## hexagonal BaTiO3 in P63/mmc, Se substituting for O (site 1 of 2), 1 in 18
r2SCAN+D3(BJ)-ATM results
ΔE_sub: 4.79 eV

## Pd2Si in P31m, No. 157, Ge dopant on a Pd site (4-fold site), 1 in 18
rev-vdW-DF2 results
remark: doubtful: it includes the strain energy of another functional's geometry
ΔE_sub: 2.96 eV

## L12 VRh3, La dopant on a vanadium site, 1 in 8
DFT-HSE06 results
ΔE_sub: 0.87 eV

## Ba5V5O14 in P-3m1, No. 164, Ta dopant on a vanadium site (site 2 of 3), 1 in 5
AM05 results
remark: doubtful: it includes the strain energy of another functional's geometry
ΔE_sub: -0.03 eV

## Nb3CrAl2C2 in P3m1, No. 156, In dopant on an Al site (15-fold site), 1 in 8
DFT-r2SCAN results
ΔE_sub: 0.51 eV

## Ca5Zn2Al in Fmmm, Hg substituting for Zn, 1 in 8
DFT-HSE06 results
ΔE_sub: -0.69 eV

## LuVO4 in C2/c, Bi substituting for V, 1 in 4
SCAN results
remark: doubtful: it includes the strain energy of another functional's geometry
ΔE_sub: 7.25 eV

## HgZn2Se3 in P3m1, No. 156, In dopant on a Zn site (site 4 of 4), 1 in 12
DFT (LDA) results
remark: doubtful: it includes the strain energy of another functional's geometry
ΔE_sub: 0.77 eV

## GdCu2O4 in I41/a, N substituting for O, 1 in 16
SevenNet-0 (machine-learned potential) results
ΔE_sub: 3.68 eV

## Ba4AgAuO6 in Cmcm, Cl substituting for O (site 3 of 3), 1 in 12
vdW-DF-cx results
remark: doubtful: it includes the strain energy of another functional's geometry
ΔE_sub: 1.46 eV

## PtCu3 in Pm-3m, No. 221, Bi dopant on a Pt site, 1 in 8
BEEF-vdW results
remark: doubtful: it includes the strain energy of another functional's geometry
ΔE_sub: 1.34 eV

## Pt3S2Se2Te2 in P3m1, No. 156, P dopant on a S site (site 2 of 2), 1 in 8
PET-MAD-S 1.6 (machine-learned potential) results
remark: doubtful: it includes the strain energy of another functional's geometry
ΔE_sub: 0.30 eV

## kesterite Cu2ZnSnS4, Co dopant on a Zn site, 1 in 4
DFT-PBEsol results
ΔE_sub: 1.16 eV

## Sr2Pt3AuSi4 in P-4m2, No. 115, Hg dopant on an Au site, 1 in 4
vdW-DF-cx results
remark: doubtful: it includes the strain energy of another functional's geometry
ΔE_sub: 0.04 eV

## CrGa4 in R-3m, No. 166, Co dopant on a Cr site, 1 in 5
DFT-r2SCAN results
ΔE_sub: 0.21 eV

## Co3CuAl4 in P2/m, No. 10, Ni dopant on a Cu site, 1 in 4
r2SCAN+rVV10 results
ΔE_sub: -0.50 eV

## AgBi2S3F in P2_1/m, No. 11, P dopant on a S site (6-fold site), 1 in 12
DFT-r2SCAN results
ΔE_sub: 1.68 eV

## MgPt7 in Fm-3m, Cu substituting for Pt (next to 12 Pt), 1 in 28
DFT-HSE06 results
ΔE_sub: -0.19 eV

## CdO in P3m1, In substituting for Cd (site 2 of 6), 1 in 24
DFT (LDA) results
remark: doubtful: it includes the strain energy of another functional's geometry
ΔE_sub: -1.44 eV

## YPd3Ga4 in P4/mmm, Si substituting for Ga, 1 in 16
DFT-r2SCAN results
ΔE_sub: 0.15 eV

## CdHg4Zn2Te7 in Imm2, No. 44, Sb dopant on a Te site (site 3 of 7), 1 in 14
DFT-r2SCAN results
ΔE_sub: 1.27 eV

## α-NbPd3, Pb dopant on a Nb site, 1 in 9
rev-vdW-DF2 results
remark: doubtful: it includes the strain energy of another functional's geometry
ΔE_sub: 1.47 eV

## In2Te3 in P1, Al substituting for In (4-fold site), 1 in 14
DFT (LDA) results
remark: doubtful: it includes the strain energy of another functional's geometry
ΔE_sub: -0.36 eV

## Ca2Cu4AlGe3 in C222, No. 21, Co dopant on a Cu site (site 2 of 3), 1 in 12
MACE-MPA-0 (machine-learned potential) results
ΔE_sub: -0.09 eV

## Ba2LaTaO6 in R-3, No. 148, Cd dopant on a La site, 1 in 4
DFT-r2SCAN results
ΔE_sub: 7.34 eV

## ZrHg in P4/mmm, No. 123, Ta dopant on a Zr site, 1 in 16
DFT-PBEsol results
ΔE_sub: 1.21 eV

## 2H-NbSe2, Ga dopant on a Nb site, 1 in 8
r2SCAN+rVV10 results
ΔE_sub: 2.46 eV

## AgSbS2 in P-1, Mn substituting for Ag (2-fold site), 1 in 8
DFT-r2SCAN results
ΔE_sub: -0.45 eV

## Y3Zn9Al2 in C2/m, No. 12, Ge dopant on an Al site, 1 in 4
r2SCAN+SOC results
remark: doubtful: it includes the strain energy of another functional's geometry
ΔE_sub: 0.12 eV

## PtTa2S6 in C2/m, No. 12, Sb dopant on a S site (site 2 of 3), 1 in 18
vdW-DF-cx results
remark: doubtful: it includes the strain energy of another functional's geometry
ΔE_sub: 2.52 eV

## Cu2ZnSnSe4 in I-42m, Ca substituting for Sn, 1 in 4
DFT-r2SCAN results
ΔE_sub: -1.80 eV

## MgPb4Se5 in C2/m, Ga substituting for Pb (site 1 of 2), 1 in 12
DFT-r2SCAN results
ΔE_sub: 1.09 eV